Calculated properties

Formula; Symmetry; Case; Method; Remark; Result; measured
MoWN2; Pmm2, no. 25; +2% uniaxial strain along [100]; revTPSS; -; mean Fermi speed 5.247 10⁵ m/s; -
VSe; P63/mmc; on the lattice of VP; r2SCAN meta-GGA; doubtful; mean Fermi speed 3.953 10⁵ m/s; -
hexagonal MnTe; -; +1% uniaxial strain along [1-100]; DFT (PBE); -; "mean Fermi speed 2.813 10⁵ m/s; maximum site-projected spin moment 3.865 Bohr magnetons; ΔE vs. the undeformed cell 0.240 meV atom⁻¹; axial stress under uniaxial loading (tensile positive) 0.561 GPa"; unstrained MnTe (NiAs type, P63/mmc): ordered moment 5 μB (for Mn)
PbBa; Cmcm, no. 63; -; WC; doubtful; mean Fermi speed 3.617 10⁵ m/s; -
Al3Ni; R-3m, no. 166; +1.5% biaxial strain in the (0001) plane, other dimensions held; DFT-LDA; doubtful; mean Fermi speed 6.534 10⁵ m/s; -
PtCu; Cmmm; -; DFT (PBE); -; mean Fermi speed 7.343 10⁵ m/s; -
NiCoPBr; P3m1, no. 156; -; DFT (PBE); -; "mean Fermi speed 3.043 10⁵ m/s; maximum site-projected spin moment 1.853 Bohr magnetons"; -
Al2AgNi; R-3m, no. 166; -; DFT (PBE); -; mean Fermi speed 7.471 10⁵ m/s; -